{"formula": "La2In5Ge", "sg": "Pbam", "xc": "r2SCAN", "imaginary part of the dielectric constant due to interband transitions at 0.5 eV": 115, "imaginary part of the dielectric constant due to interband transitions at 0.75 eV": 52, "imaginary part of the dielectric constant due to interband transitions at 1 eV": 40, "imaginary part of the dielectric constant due to interband transitions at 1.25 eV": 38, "imaginary part of the dielectric constant due to interband transitions at 1.5 eV": 33, "imaginary part of the dielectric constant due to interband transitions at 2 eV": 20}